DFT results

* fluorine-terminated (0001) surface of α-quartz SiO2 (9.7 F atoms per nm²), etch step (*O)SiF3 + COF2(g) → *OCOF + SiF4(g) (COF2 breaking the last Si-O back bond; once the site has reacted with 1 HF), computational cell spanning 1.44 nm² in the surface plane: transition-state theory on RPBE//r2SCAN+rVV10 (remark: r2SCAN+rVV10 missed its lab check on barriers) log10(r/s⁻¹) for barrier crossing per vacant site from the gas at 1 Torr and 25 °C -65.3, log10(r/s⁻¹) for barrier crossing per vacant site from the gas at 1 Torr and 250 °C -37.7, log10(r/s⁻¹) for barrier crossing per vacant site from the gas at 1 Torr and 600 °C -22.8
* gas-phase reaction OCHCHCO → OCCHCO + H: ωB97M-V//PBE0-D3(BJ) (remark: not checked against measurements) heat of reaction, ΔH, at 298 K 373.8 kJ/mol
* Al(N(CH3)2)3 adsorbed on Al/Rh-terminated RhAl(110) precovered with 12.4 F per nm², 1.77 nm² cell: rev-vdW-DF2 (remark: the surface itself rearranges; the layer rearranges into a higher form than its reference, and a lower one may exist; an adsorbed state may be short-lived; the layer has a lower arrangement that the search missed; may include a further rebuilding of the surface) shortest N-Al distance (adsorbate N, surface Al) 2.04 Å, longest Al-N bond length in the adsorbate 1.93 Å, longest C-N bond length in the adsorbate 1.50 Å
* short-circuited CoSi2(111)/Al0.75Y0.25N(0001)/CoSi2(111) capacitor with a wurtzite film and Si-terminated electrodes, 8 cation planes thick, ordered alloy with zigzag chains of the rarer cation, fluorite-type CoSi2 strained to fit the film, abrupt single-domain model: r2SCAN+rVV10 (remark: not checked against measurements; an electrode reconstructed) normal component of the electric field within the film (negative if directed against the polarisation) 3.2 MV/cm